| formula | space group | system | theory | result |
|---|---|---|---|---|
| GaHg$_2$AgS$_4$(001) slab | No. 121 | - | HSE06, as a correction to r2SCAN+rVV10 | ionization energy (HSE06) 5.95 eV; E$_{vac}$ − E$_{CBM}$ (HSE06, most stable face) 4.73 eV |
| low-temperature Li$_3$AsO$_4$(010) slab | - | atoms: as cut | HSE06, as a correction to r2SCAN+rVV10 | ionization energy (HSE06) 7.25 eV; depth of the HSE06 conduction band minimum below the vacuum level 0.70 eV |
| Zn$_2$TeCl$_3$(10$\bar{2}$) slab | No. 14 | against: TiO2 | HSE06, as a correction to r2SCAN+rVV10 | ionization energy (HSE06) 7.51 eV; depth of the HSE06 conduction band minimum below the vacuum level 4.06 eV |
| TiFe$_2$O$_5$(011) slab | No. 63 | - | HSE06, as a correction to r2SCAN+U+rVV10 | ionization energy (HSE06) 7.13 eV; E$_{vac}$ − E$_{CBM}$ (HSE06, most stable face) 3.57 eV |